Computed values

1. reaction IrCl(CO)3(g) + 1/2 [AlI3]2(g) → Ir(s) + AlClI2(g) + 3 CO(g) + 1/2 I2(g): ωB97M-V with measured sublimation enthalpies (remark: this method missed its lab check) ΔH_rxn(298 K) 1.58 eV
2. intermediate of the gas-phase ligand exchange Mo(N(CH3)2)4 + Al(CH3)2Cl → Mo(N(CH3)2)3Cl + Al(N(CH3)2)(CH3)2, singlet, with both the old and the new bonds: ωB97X-D3(BJ) ΔS(298 K, 1 bar) relative to separated reactants -206.8 J/(mol K), sum of Hirshfeld charges on the atoms of the first reactant 0.23 e
3. IrAl (Pm-3m), Cl migration by the interstitial mechanism, at the highest saddle for diffusion in three dimensions, Cl next to 4 Al and 2 Ir: r2SCAN (remark: the real crystal is probably full of vacancies, unlike this ideal one) minimum Cl-Al distance 2.08 Å, minimum Cl-Ir distance 2.13 Å, Cl offset from the nearest ideal Ir position 1.57 Å, Cl hop length 1.05 Å
4. single interstitial Cu atom in a-SiO2, charge 0, mean over cells' lowest sites: r2SCAN (remark: not checked against measurements; a learned potential made the glass) insertion energy relative to bulk Cu 3.45 eV, solution energy referenced to the isolated Cu atom -0.45 eV
5. gas-phase reaction TiCp(NMe2)3 + NH3 → Ti(NH2)(NMe2)3 + CpH: ωB97M(2)//PBE0-D3(BJ) (remark: not checked against measurements) enthalpy change of the reaction at 298 K 83.0 kJ/mol
6. a bilayer of MoSSe (Se-Mo-S from the bottom) on MoSSe (S-Mo-Se from the bottom) in AbA BcB stacking, sites lettered from the bottom, anions in capitals, in an applied vertical field D/ε0, positive upward, atoms held fixed, steps are vacuum above minus below, without the applied field's own drop: r²SCAN+rVV10 (remark: not checked against measurements) potential jump in a -2 V/nm applied perpendicular field -2169.3 mV, potential jump in a -1 V/nm applied perpendicular field -1102.5 mV, potential jump in a -0.4 V/nm applied perpendicular field -462.8 mV, potential jump in a 0 V/nm applied perpendicular field -36.1 mV, potential jump in a 0.4 V/nm applied perpendicular field 390.5 mV, potential jump in a 1 V/nm applied perpendicular field 1030.1 mV
7. the reaction HCl* → Cl* + H* on Mo(321) precovered with 9.0 Cl per nm², 1.11 nm² cell: RPBE//rev-vdW-DF2 (remark: not checked against measurements; the layer rearranges into a higher form than its reference, and a lower one may exist) reaction energy for separately adsorbed reactants and products -0.62 eV
8. H-covered Ge(111), reaction SnCl4(g) + H* → SnCl3* + HCl(g) (exchange with a surface group; the two bonds swap partners) at a surface Ge atom, 1.25 nm² cell: HSE06-D3(BJ)//r²SCAN+rVV10 with a ωB97M-V cluster correction (remark: not checked against measurements; a lower path may exist) activation energy from the adsorbed state 1.87 eV, transition-state energy relative to the separated reactants 1.39 eV, reverse reaction barrier relative to the adsorbed product state 2.28 eV, ΔE‡_overall, largest rise from any state to a subsequent one, desorption step included 1.87 eV
9. bare anatase TiO2(101) surface, ligand transfer O* + SOCl2 → O-SOCl* + Cl*, which hands Cl to a top Ti atom (originally bonded to 5 O), 1.55 nm² cell: transition-state theory on r²SCAN+rVV10 (remark: not checked against measurements) log10 r (r in s⁻¹ per free site) from the gas phase at 1 Torr, 150 °C 4.2, log10 r (r in s⁻¹ per free site) from the gas phase at 1 Torr, 250 °C 3.5, log10 r (r in s⁻¹ per free site) from the gas phase at 1 Torr, 350 °C 3.1, common logarithm of the elementary-step rate constant in s⁻¹ at 150 °C, referenced to the adsorbed state 7.2, common logarithm of the elementary-step rate constant in s⁻¹ at 250 °C, referenced to the adsorbed state 8.2, common logarithm of the elementary-step rate constant in s⁻¹ at 350 °C, referenced to the adsorbed state 8.8
10. a-In-Zn-O (cation ratio In:Zn = 1:3), Zn atom (neighbours O at 1.97, 1.98 and 1.99 Å; H at 1.63 Å; nearest metal Zn at 2.87 Å; 1.63 Å from the defect) at interstitial H (charge -1; as H on metal; nearest metals Zn at 1.6 Å, Zn at 1.7 Å, Zn at 2.6 Å, Zn at 2.6 Å and Zn at 2.8 Å): HSE06 ΔSCF on r²SCAN geometries (remark: not checked against measurements; a learned potential made the glass; usually not the lowest form at this charge; includes a lasting rearrangement of the glass; without the cell's charged background, about 0.2 eV higher per unit of positive charge) E_B(Zn 2p) − ⟨E_B(Zn 2p, defect-free film)⟩ 0.32 eV
11. GaAs (space group F-43m) doped with 6.9×10²⁰ cm⁻³ Sn occupying 3.12% of the Ga sublattice, periodic array of neutral dopants, at the undoped r2SCAN lattice, no spin-orbit coupling: r2SCAN (remark: the same calculation in HSE06 missed its lab check) Burstein–Moss shift ΔE_BM (undoped host, rigid bands, same electron concentration) 0.798 eV, electron effective mass from the plasma frequency (undoped host, rigid bands, same n) 0.198 mₑ, ħω_p (unscreened, undoped host in the RBA, equal electron density) 2.19 eV
12. HfI4 adsorbate on the clean (0001) surface of ruthenium, coverage 0.99 per nm², intact: r²SCAN+rVV10 (remark: this method missed its lab check; partly dissociated, with a bond stretched by over 18%) E_ad (negative values indicate attraction to the surface) -5.67 eV